cubic Re6Ra4O19 (I23) was studied in r2SCAN, where its magnetization M equals 0.00 μ_B/atom.
Within r2SCAN+rVV10, cubic Ac3NaGeTe3 (Pm-3m) is found to have a magnetization M of 0.00 μ_B/atom.
Within HSE06+D3, tetragonal TaLi2KTe4 (I-42m) is found to have a magnetization M of 0.00 μ_B/atom.
orthorhombic Sc5As4Te (Immm) was studied in r2SCAN, where its magnetization M equals 0.00 μ_B/atom.
monoclinic Rb6O (C2/m) was studied in optB86b-vdW, where its magnetization M equals 0.00 μ_B/atom.
tetragonal dihafnium silicide (Hf2Si) (I4/mcm) was studied in r2SCAN, where its magnetization M equals 0.00 μ_B/atom.
cubic Tc2WNb (Fm-3m) was studied in r2SCAN, where its magnetization M equals 0.00 μ_B/atom.
Within r2SCAN, orthorhombic BaTlAsO4 (Pnma) is found to have a magnetization M of 0.00 μ_B/atom.
trigonal V3Li2Se4 (P-3m1) was studied in r2SCAN, where its magnetization M equals 0.00 μ_B/atom.
Within r2SCAN, monoclinic AlYBa2O5 (P21/c) is found to have a magnetization M of 0.00 μ_B/atom.
rhombohedral Ga2MgTe2Se2 (R-3m) was studied in r2SCAN+rVV10, where its magnetization M equals 0.00 μ_B/atom.
Ni2Cu5Be (P4/mmm) was studied in r2SCAN, where its magnetization M equals 0.00 μ_B/atom.